ωB97X-D3(BJ) gives the SiBr4 + TiCl4 → SiBr3Cl + TiBrCl3 ligand-exchange transition state in the gas phase (reaction path with spin multiplicity 1) a Si-Br distance (breaking bond) of 2.46 Å, a Si-Br Mayer bond order (breaking bond) of 0.70, a Ti-Cl distance (breaking bond) of 2.45 Å, a Ti-Cl Mayer bond order (breaking bond) of 0.62, a Si-Cl distance (forming bond) of 2.28 Å and a Si-Cl Mayer bond order (forming bond) of 0.72.
ωB97X-D3(BJ) gives the reaction SiBr4(g) + SiHCl3(g) → SiBr3SiCl3(g) + HBr(g) a Si-Br distance (reacting bond in the first reactant) of 2.18 Å, a Si-Br Mayer bond order (reacting bond in the first reactant) of 1.26, a Hirshfeld charge on the Si in the first reactant of 0.25 e, a H-Si distance (reacting bond in the second reactant) of 1.47 Å and a H-Si Mayer bond order (reacting bond in the second reactant) of 0.94.
ωB97X-D3(BJ) predicts that the reactant complex of the gas-phase ligand exchange MoBr4 + SiH2Cl2 → MoHBr3 + SiHBrCl2 (triplet) has a Si-Br distance (bond that the reaction forms) of 3.61 Å and a Si-Br Mayer bond order (bond that the reaction forms) of 0.00.
ωB97X-D3(BJ) predicts that the transition state for the gas-phase protolysis reaction SiBr3OH + H2O → SiBr2(OH)2 + HBr (reaction path with spin multiplicity 1) has a Si-Br distance (breaking bond) of 2.75 Å, a Si-Br Mayer bond order (breaking bond) of 0.50, a H-O distance (breaking bond) of 1.03 Å, a H-O Mayer bond order (breaking bond) of 0.73, a Si-O distance (forming bond) of 1.80 Å and a Si-O Mayer bond order (forming bond) of 0.83.
ωB97X-D3(BJ) gives the TaBr5 + SiH2I2 → TaBr4I + SiH2BrI ligand-exchange transition state in the gas phase (reaction path with spin multiplicity 1) a Si-Br distance (forming bond) of 2.46 Å and a Si-Br Mayer bond order (forming bond) of 0.72.
ωB97X-D3(BJ) predicts that the TS of the silylation MoO2Br2(g) + Si2Cl6(g) → MoO2(SiCl3)Br(g) + SiBrCl3(g) (reaction path with spin multiplicity 1) has a Si-Br distance (forming bond) of 2.50 Å and a Si-Br Mayer bond order (forming bond) of 0.62.